formula, case, functional, remark, nuclear quadrupole coupling constant C_Q of ¹⁷O [MHz]
amorphous InGaZnO4 (cooled at 270 K/ps), "O atom (bonded to 1 Ga and 2 Zn at 1.89 to 1.96 Å), defect-free, quenched sample 6", r2SCAN with semicore states, such values missed their lab check; a learned potential made the glass, 5.39